## Ti<sub>3</sub>Ru<sub>2</sub>Pt (P4/mmm), (101) facet, 5.9 Å film
HSE06 results
calculated band-gap energy: 0.0 eV

## FeCo4Ni (P3m1)
PBEsol results
calculated band-gap energy: 0.0 eV

## Ge3SSeTe (Cm), (010) surface, 4.0 Å film
HSE06 results
calculated band-gap energy: 1.5 eV

## Sr2Cu2CoO2Se2 (I4/mmm)
r2SCAN results
calculated band-gap energy: 0.0 eV